DFT results

O-vacancy–2H complex near the interface of an orthorhombic Hf0.5Zr0.5O2(100) layer on amorphous SiO2, d = 1.8 Å from interface 1, in the o-Hf0.5Zr0.5O2 region / HISS (remark: one site in one model; not checked against measurements) / binding energy of 2 H relative to free atoms (positive = bound), in charge state +1 before and after 3.70 eV / binding energy of 2 H relative to free atoms (positive = bound), in charge state 0 before and after 6.04 eV / binding energy of 2 H relative to free atoms (positive = bound), in charge state -1 before and after 6.23 eV / binding energy of 2 H relative to free atoms (positive = bound), in charge state -2 before and after 6.09 eV / binding energy (positive if bound) relative to 2 free H atoms (Fermi level at the CBM of orthorhombic Hf0.5Zr0.5O2) 6.09 eV